DFT results

a shorted capacitor of wurtzite Al0.67Sc0.33N (0001) between Ti-ended TiN(111) electrodes, 8 cation planes thick, ordered alloy with zigzag chains of the rarer cation, rock-salt TiN strained to fit the film, abrupt single-domain model, polarized from bottom to top, with one added N atom in the layer of cation plane 2 from the bottom, one per 55 Å², neutral cell | PBEsol with a finer k-mesh on r2SCAN+rVV10 geometries (remark: not checked against measurements; the electrode is strained by up to 5.6%) | formation energy of the inserted nitrogen atom relative to N2 at 0 K, uncorrected: 1.45 eV
a shorted capacitor of wurtzite Al0.67Sc0.33N (0001) between Pt(111) electrodes, 8 cation planes thick, ordered alloy with zigzag chains of the rarer cation, fcc Pt strained to fit the film, abrupt single-domain model, polarized from bottom to top, with one added N atom in the layer of cation plane 5 from the bottom, one per 55 Å², neutral cell | r2SCAN+rVV10 (remark: not checked against measurements) | formation energy of the inserted nitrogen atom relative to N2 at 0 K, uncorrected: 3.17 eV | defect-induced Bader electron gain of the bottom electrode's own atoms: -0.06 | excess Bader electron count due to the defect, summed over the top electrode's own atoms: -0.11 | Bader charge of the added N: -1.32 e